First-principles data

Mg2Pd3Sn3 (space group P63/mcm) was studied in r²SCAN, where its optical absorption per unit volume of a small spherical particle in water between 400 and 700 nm equals 16 μm²/μm³ and its optical absorption per unit volume of a small spherical particle in water between 700 and 1350 nm equals 4.1 μm²/μm³.
tetragonal Sc$_{5}$Co$_{4}$In (space group P4/mmm) was studied in r²SCAN, where its average Bader charge of Sc equals 1.42 e, its average Bader charge of Co equals -1.50 e and its average Bader charge of In equals -1.07 e.